First-principles data

At the HSE06 hybrid DFT level, Pt on Si's site next to interstitial F in diamond cubic Si (Fd-3m) (in its lowest form at each charge) shows an E_f(strained) − E_f(unstrained) for q = -1 at EF = E_VBM, hydrostatic ΔV/V0 = -1.5% of 52 meV, an E_f(strained) − E_f(unstrained) for q = -1 at EF = E_VBM, hydrostatic ΔV/V0 = +1.5% of -55 meV, a ΔEf at -2% biaxial strain in the (001) plane, lowest-energy defect orientation, q = -1, EF = E_VBM of -313 meV, a ΔEf at +2% biaxial strain in the (001) plane, lowest-energy defect orientation, q = -1, EF = E_VBM of -470 meV, a formation energy at -1% strain under [110] uniaxial stress relative to the unstrained crystal, charge state -1, energetically most favourable orientation, Fermi level at the valence band maximum of -189 meV and a formation energy at +1% strain under [110] uniaxial stress relative to the unstrained crystal, charge state -1, energetically most favourable orientation, Fermi level at the valence band maximum of -161 meV. According to HSE06 hybrid DFT, the nitrogen-hydrogen pair (N(O)–H(i)) in theta-Al2O3 (in its lowest form at each charge) (remark: the pair may not be bound; not checked against measurements) has an E_f(strained) − E_f(unstrained) for q = -2 at EF = E_VBM, hydrostatic ΔV/V0 = -1.5% of 192 meV, an E_f(strained) − E_f(unstrained) for q = -2 at EF = E_VBM, hydrostatic ΔV/V0 = +1.5% of -188 meV, a formation energy at -2% (001) biaxial strain relative to the unstrained crystal, charge state -2, Fermi level at the valence band maximum of 332 meV, a formation energy at +2% (001) biaxial strain relative to the unstrained crystal, charge state -2, Fermi level at the valence band maximum of -307 meV, a formation energy change ΔE_form at the VBM for defect charge -2 (uniaxial stress ∥ [100], -1% strain) of 63 meV and a formation energy change ΔE_form at the VBM for defect charge -2 (uniaxial stress ∥ [100], +1% strain) of -58 meV.